Computed values

With r2SCAN+rVV10, we obtain for a neutral Al atom on Si's site in H-covered Si(001)-2×1 (2.36 nm² cell) a mean length of the Al atom's bonds to the host (in the top atomic layer) of 2.53 Å, a mean length of the Al atom's bonds to the host (in the third atomic layer (between the dimer rows)) of 2.46 Å, a mean length of the Al atom's bonds to the host (in the third atomic layer (under a dimer row)) of 2.43 Å, a mean length of the Al atom's bonds to the host (in the fourth atomic layer (under a dimer row)) of 2.41 Å, a mean length of the Al atom's bonds to the host (in the sixth atomic layer) of 2.42 Å and a mean length of the Al atom's bonds to the host (in the top atomic layer, without that site's H) of 2.41 Å.
With DFT (r2SCAN), we obtain for an O atom (bonded to 3 Ga; 3.50 Å from the defect) at an O vacancy (charge +2; the missing O was bonded to 3 Ga; nearest metals Ga at 2.2 Å, Ga at 2.5 Å, Ga at 2.6 Å, Ga at 3.1 Å and Zn at 3.1 Å) in gallium zinc oxide (amorphous, 5 Ga per 1 Zn) (remark: not checked against measurements; a learned potential made the glass; without the cell's charged background, about 0.2 eV higher per unit of positive charge; with the core hole its sign may differ) an initial-state O 1s core-level shift (CLS) from the mean O binding energy in the defect-free film of 0.04 eV and a defect-induced initial-state shift in the O 1s binding energy of the same atom of 0.39 eV.